Calculated properties

bare Al(100), recoil ejection of Al from the surface, kick along the outward normal to the Al atom, which has 12 Al-Al bonds to the surface and lies 2.03 Å below the highest atom, 1.27 nm² cell at 0 K, one trajectory after a recoil of 12.36 eV | r2SCAN molecular dynamics | upward displacement of the Al atom at 5.79 fs 0.54 Å | upward displacement of the Al atom at 11.97 fs 1.07 Å | upward displacement of the Al atom at 17.89 fs 1.52 Å | upward displacement of the Al atom at 26.33 fs 2.05 Å | upward displacement of the Al atom at 35.3 fs 2.59 Å | upward displacement of the Al atom at 42.75 fs 3.04 Å
fluorinated α-Al2O3(0001), with 5.1 terminal F and 5.1 bridging F per nm², recoil ejection of Al from the surface, kick along the outward normal to the Al atom, which has 5 Al-O and 1 Al-F bonds to the surface and lies 3.24 Å below the highest atom, 1.37 nm² cell at 0 K, one trajectory after a recoil of 24.94 eV | r2SCAN molecular dynamics | upward displacement of the Al atom at 33.89 fs 3.57 Å | upward displacement of the Al atom at 39.78 fs 4.01 Å | upward displacement of the Al atom at 47.28 fs 4.54 Å | upward displacement of the Al atom at 55.07 fs 5.07 Å | upward displacement of the Al atom at 61.79 fs 5.51 Å | upward displacement of the Al atom at 70.11 fs 6.04 Å